Computed values

bare Ru(0001) vs. a-HfO$_2$ (6.7 OH/nm²), initial uptake of bis(ethylcyclopentadienyl)ruthenium after the inhibitor butylphosphonic acid (100 Pa; a layer with a one-molecule gap in each cell wherever it stays), precursor at 10 Pa by transition-state theory on optB88-vdW//r2SCAN+rVV10 (no better than guessing on published processes) (remark: r2SCAN+rVV10 missed its lab check on sticking probabilities; first steps on ideal surfaces, not a film's selectivity; one patch of a glass that a learned potential made; this approach missed its lab check on selectivity; uptake on HfO2 is rough; uptake on Ru(0001) is rough) → log10 of the Ru(0001)/HfO$_2$ uptake rate ratio at 150 °C -18.1
ZrSiO4 (space group I41/amd), interstitial K by r2SCAN (remark: this charge state isn't settled) → Bader charge of the K atom in charge state -1 0.74 e
Cl_O in amorphous In-Ga oxide (In:Ga = 2:1), at an O site originally bonded to Ga at 1.85 Å, In at 2.17 Å, In at 2.18 Å, Ga at 2.23 Å, Fermi level at the conduction band minimum, against ½Cl2 and ½O2 by DD-PBE0 (remark: a learned potential made the glass; not checked against measurements; one site in one model) → defect formation energy E^f[X^q] for q = +1 2.26 eV, defect formation energy E^f[X^q] for q = -1 3.36 eV
Co(tmeda)Cl adsorbed on Co/Si-terminated CoSi(100) precovered with 15.4 Si per nm², 1.56 nm² cell, tmeda: tetramethylethylenediamine by optB88-vdW//rev-vdW-DF2 (remark: the same calculation in rev-vdW-DF2 missed its lab check on clean surfaces; the surface itself rearranges; an adsorbed state may be short-lived; the layer is metastable) → E$_f$ [Co(s)/CH$_4$(g)/NH$_3$(g)/HCl(g)/H$_2$(g) references] 2.93 eV
an isolated pair of neutral Fe and Rh atoms, lowest electronic state found, relative to the separate atoms by scalar-relativistic Hartree-Fock (remark: not checked against measurements) → interaction energy at a separation of 1.2 Å 45.61 eV, interaction energy at a separation of 1.3 Å 30.89 eV, interaction energy at a separation of 1.4 Å 20.75 eV, interaction energy at a separation of 1.5 Å 14.20 eV, interaction energy at a separation of 1.6 Å 9.799 eV, interaction energy at a separation of 1.8 Å 4.499 eV
an isolated pair of neutral Sr and Te atoms, lowest electronic state found, the interaction energy over the bare nuclei's repulsion by scalar-relativistic r2SCAN (remark: not checked against measurements) → φ(r = 2.2 Å) 2.16e-05, φ(r = 2.4 Å) -0.000163, φ(r = 2.6 Å) -0.000262
loss of one H atom from adsorbed CH$_3$C(CH$_2$)(O)C(CH)CH$_2$ to the Ru(10$\bar{1}$1) surface, leaving CH$_3$C(CH)(O)C(CH)CH$_2$* and H* by harmonic transition-state theory on RPBE//rev-vdW-DF2 → log10 of the forward rate constant in s⁻¹ at 200 °C 7.1, log10 of the forward rate constant in s⁻¹ at 300 °C 8.2, log10 of the forward rate constant in s⁻¹ at 400 °C 8.9, log10 of the site-normalized backward rate constant in s⁻¹ at unit coverages, 300 °C 8.2
amorphous oxide with a metal composition of In:Ga:Zn = 2:1:1, In atom (bonded to 6 O; 3.40 Å from the defect) at interstitial H (charge -1; as a hydroxyl; nearest metals Zn at 2.4 Å, Zn at 2.5 Å, In at 2.6 Å, In at 2.8 Å and In at 3.0 Å) by r2SCAN (remark: not checked against measurements; a learned potential made the glass; metals trap two of the electrons, and in HSE06 such forms are almost never as stable as charge +1; without the cell's charged background, about 0.2 eV higher per unit of positive charge; with the core hole its sign may differ) → initial-state In 1s binding energy relative to the average for indium in the defect-free film -0.03 eV, In 1s binding energy shift without final-state effects, relative to the same atom in the absence of the defect 0.06 eV
tetragonal (P42/nmc) Hf$_{0.5}$Zr$_{0.5}$O$_2$:Sc with Sc at a cation-site fraction of 12.5% and compensating V_O at an O-site fraction of 3.12%, clamped to the polar phase's (111) plane at 0% biaxial strain, in its own lowest orientation, one quasi-random Hf14Zr14Sc4O62 cell by r2SCAN (remark: not checked against measurements) → direction-averaged optical permittivity 4.83
orthorhombic Hf0.5Zr0.5O2 between W(001) electrodes, model's 5 O atoms bonded to two Hf and one W in the orthorhombic Hf0.5Zr0.5O2 in a stack by PBEsol on r2SCAN geometries (remark: atoms' shifts narrowly missed their lab check; one small model of the interface; the shift's zero is unsure by a few tenths of an eV) → mean initial-state O 1s binding-energy shift (relative to the mean line 3 to 5.5 Å from the metal in the orthorhombic Hf0.5Zr0.5O2) 0.16 eV, lowest initial-state O 1s binding-energy shift (relative to the mean line 3 to 5.5 Å from the metal in the orthorhombic Hf0.5Zr0.5O2) 0.09 eV, highest initial-state O 1s binding-energy shift (relative to the mean line 3 to 5.5 Å from the metal in the orthorhombic Hf0.5Zr0.5O2) 0.27 eV
amorphous In-Zn mixed oxide with a molar In-to-Zn ratio of 1:2, In atom (neighbours O at 2.08, 2.10, 2.11 and 2.17 Å; H at 1.95 Å; nearest metal Zn at 2.98 Å; 1.95 Å from the defect) at an O vacancy holding two H (charge +1; as two H on metals; the missing O was bonded to 2 In and 2 Zn; nearest metals Zn at 1.9 Å, In at 2.1 Å, In at 2.3 Å, Zn at 3.0 Å and Zn at 3.4 Å) by HSE06 on r2SCAN geometries (remark: a learned potential made the glass; this form is never the stable one in HSE06) → s-orbital spin population in the atom's PAW sphere -0.001 electrons, l = 1 projected spin population in the atom's PAW augmentation sphere 0.001 electrons, n$_d$↑ − n$_d$↓ in the atom's PAW sphere 0.001 electrons
Cl/Si(001)-(2×1), reaction SiH4(g) + Cl* → H* + SiH3Cl(g) (exchange with a surface group; the two bonds swap partners) at a surface Ge atom next to Ge, 2.36 nm² cell by r2SCAN+rVV10 → zero-point vibrational contribution to ΔE$_{ads}$ in the pre-reaction state 0.03 eV